Simulation summary

Within BLYP, cobalt at the thallium position (site 1 of 2) in rhombohedral Cl6 Rb1 Sc1 Tl2 (R3) (1 out of 6) is found to have a total spin moment m_s of the cell of 2 μ_B and a largest on-site spin moment of 1.934 μ_B.
I substituting for Se (3-fold site) in Na2TaVSe4 (P-6m2) (1 in 16) was studied in PBEsol (remark: doubtful), where its total spin moment m_s of the cell equals 1 μ_B and its largest on-site spin moment equals 1.200 μ_B.
Tin at the titanium position in triclinic Mn1 Se4 Ti1 V1 (P1) (1 out of 4) was studied in r2SCAN, where its total spin moment m_s of the cell equals 0.012 μ_B and its largest on-site spin moment equals 4.403 μ_B.
Within r2SCAN+rVV10, ruthenium at the gallium position in Ga1 P1 (1 out of 27) (remark: doubtful: the moment doesn't fit the electron count, so bands are partly filled on this k-mesh) is found to have a total spin moment m_s of the cell of 0.750 μ_B and a largest on-site spin moment of 0.357 μ_B.
A neutral Zn vacancy (site 4 of 4) in HgZn4S4Se (Cm) (30-atom cell) was studied in PBEsol (remark: doubtful: the moment doesn't fit the electron count, so bands are partly filled on this k-mesh), where its total spin moment m_s of the cell equals 1.37 μ_B and its largest on-site spin moment equals 0.151 μ_B.
Within LDA, bismuth at the tellurium position (site 1 of 3) in monoclinic Cd4 Hg4 S5 Te3 (Pm) (1 out of 6) (remark: doubtful: the moment doesn't fit the electron count, so bands are partly filled on this k-mesh) is found to have a total spin moment m_s of the cell of 0.604 μ_B and a largest on-site spin moment of 0.250 μ_B.
Titanium at the tantalum position in cubic Bi1 K4 O12 Ta3 (Im-3m) (1 out of 6) was studied in PBE0 (remark: doubtful), where its total spin moment m_s of the cell equals 0.500 μ_B and its largest on-site spin moment equals 0.078 μ_B.
Within r2SCAN+rVV10, aluminum at the beryllium position in trigonal Be2 Li1 Na1 P2 (P-3m1) (1 out of 8) (remark: doubtful) is found to have a total spin moment m_s of the cell of 0.000 μ_B and a largest on-site spin moment of 0.000 μ_B.
Neutral gallium on the arsenic site in tetragonal As1 Ga4 N1 P2 (P-4m2) (periodic cell with 32 atoms) was studied in PBEsol (remark: doubtful: the moment doesn't fit the electron count, so bands are partly filled on this k-mesh), where its total spin moment m_s of the cell equals 0.653 μ_B and its largest on-site spin moment equals 0.079 μ_B.
Lead at the niobium position in monoclinic Ba2 La1 Nb1 O6 (C2/m) (1 out of 4) was studied in LDA, where its total spin moment m_s of the cell equals 1 μ_B and its largest on-site spin moment equals 0.118 μ_B.
Within EV93, sulfur at the selenium position (6-fold site) in orthorhombic Ba1 Mn1 Se3 Zn1 (Cmcm) (1 out of 18) (remark: not the ground state) is found to have a total spin moment m_s of the cell of 30 μ_B and a largest on-site spin moment of 4.401 μ_B.
Within LDA, boron at the carbon position in tetragonal C2 Hf1 Si1 (P-4m2) (1 out of 16) is found to have a total spin moment m_s of the cell of 0.906 μ_B and a largest on-site spin moment of 0.097 μ_B.